Calculated properties

Calculations on the reaction O-H* + AlEt3 → O-AlEt2* + C2H6 (AlEt3 = triethylaluminium) on OH-terminated amorphous SiO₂ (4.1 OH nm⁻²) (cell footprint 1.45 nm²) with HSE06-D3(BJ)//r²SCAN+rVV10 (remark: r2SCAN+rVV10 missed its lab check on barriers; one patch of a glass that a learned potential made; the slab has a lower form) yield an activation barrier from the adsorbed state of 0.23 eV and an apparent barrier (transition state vs. separated reactants) of -1.01 eV. With rev-vdW-DF2//r²SCAN+rVV10, we obtain for the etch step (*Si)GeH3 + HF(g) + H2O(g) → *SiH + GeH3F(g) + H2O(g) (HF breaking the last Ge-Si back bond, with H2O as the proton's relay) on hydrogen-terminated silicon (111) with one Si-H bond per top-layer atom (computational cell spanning 1.15 nm² in the surface plane) (remark: r2SCAN+rVV10 missed its lab check on barriers; the saddle covers only part of the step) an activation energy from the adsorbed state of 1.82 eV, an E(TS) − E(separated reactants) of 1.14 eV and a reverse barrier from the adsorbed products of 1.58 eV.